DFT results

beta-HfB2O5 by r²SCAN+D3 -> second-order elastic constant C33 468 GPa, second-order elastic constant C44 161 GPa, second-order elastic constant C66 138 GPa
frankdicksonite (BaF2) by rev-vdW-DF2 -> bulk modulus K 58 GPa; vs experimental value: bulk modulus = 56.26 GPa (fluorite, 298 K, isothermal, converted from adiabatic, pulse superposition)
TiNiSb in F-43m by DFT-LDA -> enthalpy of formation -0.56 eV per atom
gamma-CuCl by r²SCANh (remark: of the electrons alone, at long wavelengths) -> index of refraction 1.98, optical birefringence 0.000; vs experimental value: refractive index = 1.973 (at 589 nm)